First-principles data

Calculations on Rb2LiVO4 in Fddd with DFT (r2SCAN) yield a calculated density of 3.41 g/cm^3 and a cohesive energy of the solid of 4.75 eV per atom.
With DFT (r2SCAN), we obtain for rhombohedral CsRuCl₆ in R3̄m a calculated density of 3.09 g/cm^3 and an energy relative to the most stable decomposition products of 2 meV per atom.
Calculations on tetragonal BaCrRuH₇ in P4₂/mmc with DFT (r2SCAN) yield a calculated density of 4.42 g/cm^3, an energy relative to the most stable decomposition products of 127 meV per atom, a cohesive energy of the solid of 3.01 eV per atom and a DOS at the Fermi level of 0.12 per eV per atom.
With DFT (r2SCAN), we obtain for RbMo3O8 in P-3m1 a calculated density of 3.84 g/cm^3, an energy relative to the most stable decomposition products of 37 meV per atom and a cohesive energy of the solid of 5.50 eV per atom.
Calculations on orthorhombic Ta₅RuB₄ in Pmm2 with DFT-PBE yield a calculated density of 14.14 g/cm^3, an energy relative to the most stable decomposition products of 33 meV per atom, a cohesive energy of the solid of 7.93 eV per atom and a DOS at the Fermi level of 0.60 per eV per atom.
Calculations on monoclinic Ba₄Mn₂Fe₂O₉ in P2 with DFT (r2SCAN) yield a calculated density of 5.84 g/cm^3 and a cohesive energy of the solid of 5.24 eV per atom.
With r2SCAN+D4, we obtain for monoclinic C₆H₂O₄Cl₂ in P2₁/c a calculated density of 2.03 g/cm^3 and an energy relative to the most stable decomposition products of 258 meV per atom.
With r2SCAN+U, we obtain for monoclinic LiCoPO₄ in Cc a calculated density of 3.18 g/cm^3.
Calculations on α-P₄S₄ with r2SCAN+D4 yield a calculated density of 2.24 g/cm^3 and an energy relative to the most stable decomposition products of 26 meV per atom. When it is measured, the density is 2.22 g/cm³ (α, 290 K, monoclinic).
Calculations on YMn8Al4 in I-4m2 with DFT (r2SCAN) yield a calculated density of 5.14 g/cm^3, a cohesive energy of the solid of 3.61 eV per atom and a DOS at the Fermi level of 0.97 per eV per atom.
With r2SCAN+U, we obtain for orthorhombic KNaFeO₃ in Cmcm a calculated density of 3.29 g/cm^3 and an energy relative to the most stable decomposition products of 41 meV per atom.
Calculations on monoclinic Zr₉Be₈Si₄Te₃ in Cm with DFT (r2SCAN) yield a calculated density of 5.75 g/cm^3, an energy relative to the most stable decomposition products of -25 meV per atom, a cohesive energy of the solid of 5.22 eV per atom and a DOS at the Fermi level of 0.34 per eV per atom.